Calculations on CaAuGa (space group P-6m2) with DFT (r2SCAN) yield a formation energy of -0.7 eV/atom.

Calculations on ZrTiNi4 (space group F-43m) with DFT (r2SCAN) yield a ⟨V_Bader⟩(Zr) of 13.4 Å³, a ⟨V_Bader⟩(Ti) of 10.7 Å³ and a ⟨V_Bader⟩(Ni) of 13.5 Å³.

With r2SCAN+rVV10, we obtain for Rb2PoCl6 (space group Fm-3m) a nearest-neighbour Po–Cl distance of 2.60 Å and a nearest-neighbour Rb–Cl distance of 3.62 Å.

Calculations on ZrNbPd14 (space group P4/mmm) with DFT (r2SCAN) yield a principal EFG component Vzz at the Zr site of -1.46 ×10²¹ V/m², an asymmetry parameter of the electric field gradient at Zr of 0.00, an absolute value of the nuclear quadrupole coupling constant of zirconium of 6.22 MHz, a Zr NQR frequency ν_NQR (highest line) of 1.87 MHz, a principal EFG component Vzz at the Nb site of -2.61 ×10²¹ V/m² and an asymmetry parameter of the electric field gradient at Nb of 0.00.

With DFT (r2SCAN), we obtain for AgCrS2 (silver chromium disulfide) (space group R-3m) an average on-site plus induced spin moment μs per Cr of 3 μB.

With DFT (r2SCAN), we obtain for La2CoAg (space group Amm2) a largest on-site spin moment (sphere-integrated) of 1.61 μB.

Calculations on GaSb4F13 (space group I-4) with DFT (r2SCAN) yield a m* of holes parallel to the (001) plane of 18 m_0 and a hole eff. mass (c direction) of 20 m_0.

Calculations on CsCu5Se3 (space group Pmma) with DFT (r2SCAN) yield an energy offset between the first and second valence bands of 0.06 eV.